Simulation summary

YCuGaSi (Cmcm) by r2SCAN, from the Fermi surface → mean intraband plasma frequency 4.40 eV
orthorhombic BaBi3O4TeI (Pmn2_1) by r²SCAN → magnetic moment per atom 0.00 μB per atom